Simulation summary

According to vdW-DF-cx, Ti2Au (I4/mmm, tetragonal) has a density of states within about 0.2 eV of the Fermi energy of 0.450 states/eV per atom, a ⟨vF⟩ of 4.076 10⁵ m/s, a polarization-averaged intraband plasma energy of 3.714 eV, an in-plane Drude plasma frequency of 3.690 eV, a free-carrier plasma energy in the c direction of 3.763 eV and a direction-averaged ρλ of 17.60 10⁻¹⁶ Ω m².
At the GFN1-xTB (tight binding) level, GeSi7C2 (R3m) shows a density of states within about 0.2 eV of the Fermi energy of 0.065 states/eV per atom.